Within r2SCAN+rVV10 with HSE06 band edges, Se vacancy in Ga2SnSe4 (Cccm) (site 8l at 0.23 0.92 0, in the growth that favours it most) (remark: further charges may be stable; The perfect crystal gains by a distortion that a defect or a carrier set off in another calculation, so it is probably unstable at 0 K, and these numbers are for the undistorted form) is found to have an energy of formation for net charge +2 with the electron chemical potential at the VBM of -0.16 eV and an energy of formation for net charge 0 with the electron chemical potential at the VBM of 1.43 eV.

Interstitial hydrogen in olivine-type Ca2SiSe4 (growth conditions giving the lowest defect formation energy) was studied in r2SCAN+rVV10 with HSE06 band edges, where its energy of formation for net charge +1 with the electron chemical potential at the VBM equals 0.12 eV, its energy of formation for net charge 0 with the electron chemical potential at the VBM equals 2.35 eV and its energy of formation for net charge -1 with the electron chemical potential at the VBM equals 3.73 eV.